V adatom on Ni(100) | RPBE (remark: functionals disagree on its spin) | d_min(adatom–Ni) at the lowest-energy adsorption site: 2.27 Å | height above the topmost atom of the clean surface at the most stable adsorption site: 1.43 Å | Bader charge q in the most favorable site: 0.78 e | magnitude of the adatom's Hirshfeld magnetic moment (spin only) at the lowest-energy site: 1.49 μB